Calculated properties

According to rigid-ion Morse (force field), CaGeO3 perovskite [Pnma, #62] (-0.75% biaxial strain in the (100) plane) has an energy relative to the unstrained cell of 1.670 meV/atom and a mean in-plane stress, positive in tension of -3.396 GPa.
According to DFT-PBEsol, Al1 B1 O4 Zn1 [I-4, #82] (at 12 GPa) has a static dielectric constant of 6.7.
According to DFT-PBEsol, Ca1 Mn1 O6 Se1 Sr1 [I-4, #82] (remark: not the ground state) has a calculated band gap of 0.39 eV.
According to DFT (LDA), Sn6STe5 [P-3m1] has a shear modulus (Hill average) of 33.68 GPa, a Young's modulus (Hill average) of 82.87 GPa, an elastic constant C11 of 94.42 GPa, an elastic constant C12 of 23.63 GPa, an elastic constant C13 of 37.40 GPa and an elastic constant C33 of 75.52 GPa.